We ran G0W0 with spin-orbit coupling on wurtzite magnesium telluride and found that its computed energy gap is 3.88 eV. Measurements on it find a band gap of 3.49 eV (β, wurtzite, direct).

When Ta3Ba2RbO10 in P4/mmm, no. 123 is calculated with r2SCAN, the formation energy is -3.16 eV per atom.

When AlGa3P4 in I-42m, no. 121 is calculated with DD-RSH-CAM with spin-orbit coupling, the computed energy gap is 2.32 eV.

When RuGa12 in Im-3m is calculated with anisotropic Eliashberg theory in r2SCAN, the Tc (anisotropic Eliashberg, r2SCAN, any SOC correction included) is 0.5 K.